compound & space group & system & method & harmonic wavenumber [cm-1] \\
\hline
wurtzite AlN & P6_3mc & (N_i + N_i) complex, charge 0, C1 symmetry, local vibrational mode: the 3rd highest of 3 & RPBE at r2SCAN's lattice & 1032 \\